Formula  Space group  Method  Heat of formation [eV atom⁻¹]  measured
wolframite-type MnMoO$_4$  -  r2SCAN+U  -2.07  MnMoO4 (C2/m): formation enthalpy -2.059 eV/atom (298 K)
CsNa3Li12Si4O16  I4/m  r2SCAN meta-GGA  -2.50  -
KV$_3$O$_7$  Pmmn  r2SCAN+U  -2.43  -
VSn2  Fddd  DFT (PBEsol)  -0.11  -
SrBi16Ni7O48  C2/m  r2SCAN+U  -1.10  -
Hf$_4$BN$_2$  C2/m  r2SCAN meta-GGA  -1.35  -
RbGeS$_2$  Pnma  r2SCAN meta-GGA  -0.93  -
TiPt$_2$Cu  P4/mmm  r2SCAN meta-GGA  -0.68  -